DFT results

compound & space group & theory & remark & YOF–LaOF mixing energy (P4/nmm endmembers as reference) [meV atom⁻¹] \\
\hline
LaYO$_2$F$_2$ & #99 & r2SCANh & doubtful: it includes the strain energy of another functional's geometry & 28.99 \\